Computed values

Crystal; Symmetry; Functional; Formation enthalpy [eV atom⁻¹]
GePBr7; R3m; r2SCAN+rVV10; -0.50